Calculated properties

At the r²SCAN level, Y₂FeCo₃Si₄ [P4̄m2] shows a n(Y 4d) per atom summed over filled states of 2.2, a centre of gravity of the occupied Y 4d states with respect to the Fermi energy of -2.97 eV, a n(Fe 3d) per atom summed over filled states of 7.1, a centre of gravity of the occupied Fe 3d states with respect to the Fermi energy of -1.63 eV, a n(Co 3d) per atom summed over filled states of 8.0 and a centre of gravity of the occupied Co 3d states with respect to the Fermi energy of -2.09 eV.
According to r²SCAN, La₂Ni₄Ga₃Sn [P4̄m2] has a shortest Ni–Ga distance of 2.41 Å, a shortest Ni–Sn distance of 2.55 Å and a shortest La–Ni distance of 3.16 Å.
According to r²SCAN+rVV10 shifted to the HSE06 gap, Cs₂ReCl₅F [I4mm] has a n(E ⊥ c) at 589 nm of 1.84 and a refractive index nc at 589 nm of 1.76.
According to r²SCAN, SnO [Pmn21] has an Eg (r2SCAN, no SOC) of 1.70 eV. Experimentally, SnO (P4/nmm) has a band gap of 0.7 eV (indirect, optical absorption).